* K<sub>4</sub>Co<sub>3</sub>FeO<sub>8</sub> (space group P4mm), (001) slab: learned potential, on a structure that it relaxed and DFT didn't ΔE<sub>ads</sub> of H* (MLFF energy, MLFF-optimised geometry) -0.77 eV